First-principles data

formula & symmetry & method & result \\
\hline
Bi$_{3}$In$_{3}$Ca$_{2}$ & #47 & r2SCAN+rVV10 & Ca 3d PDOS at E$_{F}$ (states/eV/Ca atom) 0.26; In 5s PDOS at E$_{F}$ (states/eV/In atom) 0.13; In 5p PDOS at E$_{F}$ (states/eV/In atom) 0.30; Bi 6s PDOS at E$_{F}$ (states/eV/Bi atom) 0.032; Bi 6p PDOS at E$_{F}$ (states/eV/Bi atom) 0.42 \\
Hf7Co2Sn2 & Imm2 & r2SCAN meta-GGA & Hf 5d PDOS at E$_{F}$ (states/eV/Hf atom) 0.89; Co 3d PDOS at E$_{F}$ (states/eV/Co atom) 0.58; Sn 5s PDOS at E$_{F}$ (states/eV/Sn atom) 0.020; Sn 5p PDOS at E$_{F}$ (states/eV/Sn atom) 0.25 \\
PtPd$_{14}$Te & #38 & r2SCAN meta-GGA & Pd 4d PDOS at E$_{F}$ (states/eV/Pd atom) 1.30; Pt 5d PDOS at E$_{F}$ (states/eV/Pt atom) 1.25; Te 5s PDOS at E$_{F}$ (states/eV/Te atom) 0.098; Te 5p PDOS at E$_{F}$ (states/eV/Te atom) 0.42 \\
Zn$_{3}$AuNi$_{2}$Zr$_{3}$ & #189 & r2SCAN meta-GGA & Zr 4d PDOS at E$_{F}$ (states/eV/Zr atom) 0.88; Ni 3d PDOS at E$_{F}$ (states/eV/Ni atom) 0.35; Au 5d PDOS at E$_{F}$ (states/eV/Au atom) 0.066; Zn 3d PDOS at E$_{F}$ (states/eV/Zn atom) 0.009 \\
ZnY$_{5}$Si$_{2}$ & #140 & r2SCAN meta-GGA & Y 4d PDOS at E$_{F}$ (states/eV/Y atom) 0.90; Zn 3d PDOS at E$_{F}$ (states/eV/Zn atom) 0.010; Si 3p PDOS at E$_{F}$ (states/eV/Si atom) 0.19 \\
NiBaN & #62 & r2SCAN meta-GGA & Ba 5d PDOS at E$_{F}$ (states/eV/Ba atom) 0.044; Ni 3d PDOS at E$_{F}$ (states/eV/Ni atom) 0.19; N 2p PDOS at E$_{F}$ (states/eV/N atom) 0.11 \\
MnAu14Zn & Amm2 & r2SCAN meta-GGA & Mn 3d PDOS at E$_{F}$ (states/eV/Mn atom) 0.33; Au 5d PDOS at E$_{F}$ (states/eV/Au atom) 0.087; Zn 3d PDOS at E$_{F}$ (states/eV/Zn atom) 0.006 \\
Ni$_{9}$TiSc$_{2}$ & #123 & r2SCAN meta-GGA & Sc 3d PDOS at E$_{F}$ (states/eV/Sc atom) 0.12; Ti 3d PDOS at E$_{F}$ (states/eV/Ti atom) 0.19; Ni 3d PDOS at E$_{F}$ (states/eV/Ni atom) 0.79 \\
Sn$_{2}$Pt$_{2}$Sc & #11 & r2SCAN meta-GGA & Sc 3d PDOS at E$_{F}$ (states/eV/Sc atom) 0.50; Pt 5d PDOS at E$_{F}$ (states/eV/Pt atom) 0.16; Sn 5s PDOS at E$_{F}$ (states/eV/Sn atom) 0.063; Sn 5p PDOS at E$_{F}$ (states/eV/Sn atom) 0.32 \\
Pb$_{2}$Mg$_{4}$Cs & #166 & r2SCAN meta-GGA & Pb 6s PDOS at E$_{F}$ (states/eV/Pb atom) 0.008; Pb 6p PDOS at E$_{F}$ (states/eV/Pb atom) 0.40 \\
AlTiHf$_{2}$N & #123 & r2SCAN meta-GGA & Hf 5d PDOS at E$_{F}$ (states/eV/Hf atom) 0.45; Ti 3d PDOS at E$_{F}$ (states/eV/Ti atom) 0.25; Al 3p PDOS at E$_{F}$ (states/eV/Al atom) 0.080; N 2p PDOS at E$_{F}$ (states/eV/N atom) 0.051 \\
SnIn$_{4}$Co$_{2}$Hf$_{4}$ & #10 & r2SCAN meta-GGA & Hf 5d PDOS at E$_{F}$ (states/eV/Hf atom) 0.54; Co 3d PDOS at E$_{F}$ (states/eV/Co atom) 0.37; In 5s PDOS at E$_{F}$ (states/eV/In atom) 0.033; In 5p PDOS at E$_{F}$ (states/eV/In atom) 0.16; Sn 5s PDOS at E$_{F}$ (states/eV/Sn atom) 0.041; Sn 5p PDOS at E$_{F}$ (states/eV/Sn atom) 0.17 \\